Formula  Symmetry  Theory  Remark  ΔEf [eV/atom]
sodium zinc chloride (NaZnCl₃)  R3̄, No. 148  r2SCAN meta-GGA  -  -1.63
ScAuZnAl  F-43m  DFT (PBEsol)  -  -0.58
titanium aluminum oxide (Ti₂AlO)  P6₃/mmc, No. 194  DFT (PBEsol)  -  -1.56
intermetallic TaZr₂  P6/mmm, No. 191  r²SCAN+D3(BJ)-ATM  -  0.15
intermetallic MgLa₂Ga₃  P4/mmm, No. 123  PET-OMat-S (machine-learned potential)  -  -0.44
intermetallic BaCaCu  P4/nmm, No. 129  PET-OMAD-S (machine-learned potential)  -  0.06
zirconium manganese cobalt germanide (ZrMnCoGe)  F4̄3m, No. 216  r2SCAN meta-GGA  -  -0.17
cesium sodium tin chloride (CsNaSn₂Cl₆)  R3, No. 146  rSCAN  doubtful: it includes the strain energy of another functional's geometry  -1.53
zirconium niobium vanadium nitride (ZrNb₄VN₆)  R3, No. 146  vdW-DF2  -  -1.14
intermetallic MgNb₂Rh₃  P4/mmm, No. 123  DFT-LDA  doubtful: it includes the strain energy of another functional's geometry  -0.45
intermetallic Hf₂NiGa  P4/mmm, No. 123  DFT-LDA  -  -0.44
Ba3Ti2Te6  I4/mmm  DFT-LDA  doubtful: it includes the strain energy of another functional's geometry  -1.19
Ge₂SSe₃  Cm, No. 8  DFT-LDA  doubtful: it includes the strain energy of another functional's geometry  -0.17
MgB₂SiO₆  R3̄, No. 148  TM  -  -2.66
GaAgSTe  Cc, No. 9  DFT (PBEsol)  -  -0.35
MgB₂GeO₆  R3̄, No. 148  MACE-MPA-0 (machine-learned potential)  -  -2.44
nickel platinum chloride (NiPtCl₆)  R3̄, No. 148  LAK  doubtful: it includes the strain energy of another functional's geometry  -0.85
intermetallic InTl₂  I4/mmm, No. 139  SevenNet-l3i5 (machine-learned potential)  -  0.00
Cs₄Br₂IClF₄  Amm2, No. 38  HSE06 hybrid DFT  -  -1.88
intermetallic BaSrAgBi  F4̄3m, No. 216  PET-OMAD-S (machine-learned potential)  -  -0.62
Ga₃In₂PAs₄  R3m, No. 160  optB88-vdW  -  -0.27
potassium sodium nitride (K₂NaN₉)  C2/m, No. 12  r2SCAN meta-GGA  -  -0.15
MoAl7  P2/m  HSE06 hybrid DFT  doubtful: it includes the strain energy of another functional's geometry  -0.06
copper indium aluminum oxide (Cu₃In₂AlO₆)  C2/m, No. 12  DFT (PBEsol)  -  -1.45
hafnium niobium tantalum germanide (HfNbTa₂Ge₂)  Cmcm, No. 63  MACE-MPA-0 (machine-learned potential)  -  -0.45
chromium boride (CrB₃)  R3̄m, No. 166  TM  -  -0.27
ZrHfCS  P6̄m2, No. 187  DFT (PBEsol)  -  -1.48
barium calcium ruthenium sulfide (Ba₂CaRuS₆)  I4/m, No. 87  SevenNet-l3i5 (machine-learned potential)  -  -1.19
intermetallic SrAu₂ZnGa  I4̄m2, No. 119  HSE06 hybrid DFT  doubtful: it includes the strain energy of another functional's geometry  -0.53
zirconium gallium carbide (Zr₂GaC)  R3m, No. 160  DFT (PBEsol)  -  -0.78
InPO4  I41/amd  HSE06 hybrid DFT  -  -2.13
intermetallic ScRhNiCd  F4̄3m, No. 216  RPA@r²SCAN  -  -0.49